According to r²SCAN, monoclinic Ti5O (C2/c) has a surface energy γ of the lowest-energy face in its most stable termination of 2.07 J/m2 and a Φ (lowest-energy face, lowest-energy termination) of 3.80 eV. At the r2SCAN+rVV10 level, orthorhombic Y2GaSn (Amm2) shows a surface energy γ of the lowest-energy face in its most stable termination of 1.19 J/m2 and a Φ (lowest-energy face, lowest-energy termination) of 3.86 eV.